{"compound": "trigonal CoNi2Al3", "space_group": "P-3m1, trigonal", "system": "Sn_Al (next to 2 Co and 6 Ni), 1 in every 18 substituted", "method": "optB88-vdW", "remark": "doubtful: it includes the strain energy of another functional's geometry", "energy of substitution [eV]": 1.75}
{"compound": "Ti3CN2", "space_group": "C2/m", "system": "Mn substituting for Ti (site 1 of 2), 1 in 15", "method": "DFT (PBEsol)", "energy of substitution [eV]": 3.30}
{"compound": "cubic Sc4Ir7Si6", "space_group": "Im-3m, cubic", "system": "Zr_Sc, 1 in every 8 substituted", "method": "r2SCAN meta-GGA", "energy of substitution [eV]": 0.07}
{"compound": "orthorhombic PAsO4", "space_group": "Pnma, orthorhombic", "system": "substitutional vanadium on the phosphorus site, 1 in every 8 substituted", "method": "PBE+D3(BJ)", "energy of substitution [eV]": -0.22}